DFT results

Ti at the Σ5 (310)[001] symmetric tilt grain boundary in fcc Rh, substituting for Rh 2.9 Å from the boundary plane, one solute atom per 0.91 nm²
functional: r2SCAN
remark: this method missed its lab check
segregation energy from a substitutional site in bulk Rh (negative if bound): 0.05 eV